DFT results

Calculations on an Al-on-Ni substitution (Al_Ni) in orthorhombic titanium nickel carbide (Ti₄NiC₂) (Cmcm, No. 63) (1 in 6) with PBEsol yield a substitution energy of 0.63 eV.

With HSE06, we obtain for a P-on-Sn substitution (P_Sn) in kesterite CZTSe (1 in 4) (remark: doubtful: it includes the strain energy of another functional's geometry) a substitution energy of 2.25 eV.